DFT results

a-SiO2 terminated by OH at an areal density of 4.1 nm⁻², band of the torsion of OH bonded to Si (the lower in wavenumber of 2 such; one mode per cell) at the reacting site after the step O-H* + HfCl4 → O-HfCl3* + HCl, simulation cell of 1.5 nm² / rev-vdW-DF2 (remark: such values missed their lab check in r2SCAN+rVV10; one small patch, and a learned potential made the glass; the product may have lower forms; less sure, as it couples to atoms that were held) / harmonic wavenumber: 420 cm-1
Si(100)-(2×1) with the dangling bond of each dimer atom saturated by H, band of the C-C stretch of CH3 bonded to C (mixed with the rock of CH3 bonded to N; rock of CH3 bonded to C; one mode per cell) at the reacting site after the step Si-H* + Hf(NEtMe)4 → Si-NEtMe* + HfH(NEtMe)3, simulation cell of 1.2 nm² / rev-vdW-DF2 (remark: the product may have lower forms) / harmonic wavenumber: 892 cm-1